Calculated properties

tetragonal TaGdSr2O6 [I4/m, tetragonal] | r²SCAN (remark: the magnetic order is undecided) | largest atomic moment 6.83 μB | magnetisation 0.57 T | lead of parallel spins over the best other order 0.0 meV per magnetic atom
C15 Co2Gd | r²SCAN | largest atomic moment 7.41 μB | magnetisation 1.27 T | size of the spin polarisation at Fermi level 77 % | lead of parallel spins over the best other order -119 meV per magnetic atom; vs expt.: saturation magnetisation = 0.65 T (293 K)
rhombohedral TiMgS2 [R-3m, rhombohedral] | r²SCAN | largest atomic moment 1.29 μB | magnetisation 0.00 T | lead of parallel spins over the best other order -119 meV per magnetic atom
monoclinic Pa2CuO6 [P2_1/c, monoclinic] | r²SCAN (remark: the magnetic order is undecided) | largest atomic moment 0.66 μB | magnetisation 0.10 T | lead of parallel spins over the best other order 0.0 meV per magnetic atom